DFT results

## monoclinic Ta2Se3 (P21/m, #11), -1.2% isotropic strain within the (100) plane
r2SCAN meta-GGA results
largest Ta–ligand distance in the first coordination shell: 3.038 Å
lattice strain Δd/d_0 of the (100) planes: 0.743 %

## TaNbGe (Fmmm), -2% uniaxial strain along [001]
r2SCAN meta-GGA results
largest Ta–ligand distance in the first coordination shell: 3.311 Å
strain averaged over the two transverse directions: 0.608 %

## weberite-type La3TaO7 (Cmcm, #63), -3% uniaxial deformation along [010]
r2SCAN meta-GGA results
largest Ta–ligand distance in the first coordination shell: 2.006 Å
strain averaged over the two transverse directions: 0.572 %

## wolframite-type GaTaO4, +1.2% isotropic strain within the (001) plane
HSE06 hybrid DFT results
largest Ta–ligand distance in the first coordination shell: 2.134 Å
lattice strain Δd/d_0 of the (001) planes: -0.955 %

## orthorhombic TaPt (Pmma, #51), +2% uniaxial deformation along [001]
r2SCAN meta-GGA results
largest Ta–ligand distance in the first coordination shell: 2.953 Å
strain averaged over the two transverse directions: -0.531 %

## monoclinic LaYTa2O8 (P2, #3), +2.4% isotropic strain within the (001) plane
r2SCAN meta-GGA results
largest Ta–ligand distance in the first coordination shell: 2.220 Å
lattice strain Δd/d_0 of the (001) planes: -1.700 %

## TaW5 (Cmmm), -3.6% uniaxial strain along [001]
r2SCAN meta-GGA results
largest Ta–ligand distance in the first coordination shell: 2.806 Å
strain averaged over the two transverse directions: 1.209 %

## orthorhombic V2TaSn (Cmcm, #63), -0.75% isotropic strain within the (001) plane
r2SCAN meta-GGA results
largest Ta–ligand distance in the first coordination shell: 3.343 Å
lattice strain Δd/d_0 of the (001) planes: 0.544 %

## tetragonal Ta2CrIr (P4/mmm, #123), at p = 4 GPa
r2SCAN meta-GGA results
remark: doubtful
largest Ta–ligand distance in the first coordination shell: 3.298 Å

## TaPt2 (Immm), at 3 GPa
r2SCAN meta-GGA results
largest Ta–ligand distance in the first coordination shell: 2.860 Å
relative change in volume ΔV/V_0: -1.067 %

## orthorhombic TaPd5 (Cmmm, #65), +1.6% isotropic strain within the (010) plane
r2SCAN meta-GGA results
largest Ta–ligand distance in the first coordination shell: 2.843 Å
lattice strain Δd/d_0 of the (010) planes: -1.885 %

## monoclinic TaWSe3S (Pm, #6), +0.75% isotropic strain within the (001) plane
r2SCAN+D3(BJ) results
largest Ta–ligand distance in the first coordination shell: 2.580 Å
lattice strain Δd/d_0 of the (001) planes: -0.248 %

## TaNbAs4 (Cm), +3% uniaxial strain along [001]
r2SCAN meta-GGA results
largest Ta–ligand distance in the first coordination shell: 3.401 Å
strain averaged over the two transverse directions: -0.572 %

## orthorhombic TaPd2 (Cmcm, #63), +0.8% isotropic strain within the (001) plane
DFT (PBEsol) results
largest Ta–ligand distance in the first coordination shell: 2.839 Å
lattice strain Δd/d_0 of the (001) planes: -0.765 %

## M'-LuTaO4, +1.2% isotropic strain within the (100) plane
r2SCAN meta-GGA results
largest Ta–ligand distance in the first coordination shell: 2.191 Å
lattice strain Δd/d_0 of the (100) planes: -0.717 %

## orthorhombic Ta2NbWRu2 (Cmmm, #65), at p = 5 GPa
r2SCAN meta-GGA results
largest Ta–ligand distance in the first coordination shell: 2.729 Å
relative change in volume ΔV/V_0: -1.828 %